DFT results

formula & space group & system & theory & remark & highest optical phonon frequency at Γ [cm⁻¹] \\
\hline
orthorhombic CaO$_{2}$ & Cmcm & - & DFT-HSE06 & without LO-TO splitting & 946 \\
rhombohedral Y$_{2}$B & R-3m & - & DFT-r2SCAN & without LO-TO splitting & 444 \\
triclinic Mg$_{2}$ScWS$_{3}$O$_{3}$ & P1 & - & DFT-r2SCAN & without LO-TO splitting & 906 \\
ZnBiI & Cmcm & +1.6% uniaxial strain along [001], other dimensions held & r2SCAN+D3(BJ) & without LO-TO splitting & 191 \\